Q: What does DFT-PBEsol give for 33R-SiC (R3m, No. 160) (+1.2% isotropic strain within the (10$\bar{1}$0) plane)?
A: The m$_e$* is 0.49 m₀.
Experiment gives unstrained SiC (α, P63mc) an electron mass of 0.6 m_e (averaged effective mass).

Q: What does r2SCAN+rVV10 give for YTaPb (P4/nmm)?
A: The volume per atom is 24.1 Å^3/atom.

Q: What does PET-OMat-S+D3(BJ) (machine-learned potential) give for fcc Ar (Fm$\bar{3}$m, No. 225)?
A: The volume per atom is 39.1 Å^3/atom.

Q: What does DFT-PBEsol give for rhombohedral InSc$_3$N$_4$ (R3m, No. 160) (+2.4% isotropic strain within the (0001) plane)?
A: The calculated lowest direct bandgap is 1.789 eV.

Task: estimate the DFT-r2SCAN result for orthorhombic Ca$_8$Pd$_5$AuZn$_2$ (Fmm2, No. 42) (33% unlike-species pairs, Fmm2 ordering).
Answer: ΔH$_f$ -0.63 eV per atom

Task: estimate the DFT (LDA) result for 4H-SnS$_2$ (under uniaxial strain of +2% in the [11$\bar{2}$0] direction).
Answer: photon energy at which the absorption coefficient reaches 10 μm⁻¹ 2.335 eV, reflectance at 589 nm 30.00 %, refractive index at a wavelength of 589 nm 3.378, optical extinction coefficient at a wavelength of 589 nm 0.368, refractive index at a wavelength of 193 nm 2.257 and optical extinction coefficient at a wavelength of 193 nm 2.579
In the lab, unstrained SnS2 (P-3m1) shows a refractive index of 2.85 (in the basal plane).

Q: What does rev-vdW-DF2 give for trigonal In$_3$Ag$_2$Co$_2$Sb$_3$ (P3m1, No. 156) (under uniaxial strain of -1.2% in the [1$\bar{1}$00] direction)?
A: The volume per atom is 22.1 Å^3/atom.

Q: What does DFT-r2SCAN give for rhombohedral BaLi$_4$Sb$_2$ (R$\bar{3}$m, No. 166) (strained +4.5% in shear between [0001] and [11$\bar{2}$0])?
A: The photon energy at which the absorption coefficient reaches 10 μm⁻¹ is 1.886 eV, the reflectance at 589 nm is 36.62 %, the refractive index at a wavelength of 589 nm is 3.754, the optical extinction coefficient at a wavelength of 589 nm is 1.045, the refractive index at a wavelength of 193 nm is 0.953 and the optical extinction coefficient at a wavelength of 193 nm is 1.893.

Q: What does DFT-r2SCAN give for orthorhombic Na$_2$NiCrF$_7$ (Imma, No. 74) (-1.5% biaxial (001) strain at constant perpendicular cell length)?
A: The m$_e$* is 2.48 m₀.

Q: What does r2SCANh give for MgZnGeSiAs4 (I-4)?
A: The calculated band gap E$_g$ is 1.81 eV.

Task: estimate the DFT-PBEsol result for Pt5ZnP (P4/mmm) (at 2.5 GPa).
Answer: volume per atom 14.6 Å^3/atom

Task: estimate the DFT-PBEsol result for In2AlP2As (I4/mmm).
Answer: volume per atom 19.6 Å^3/atom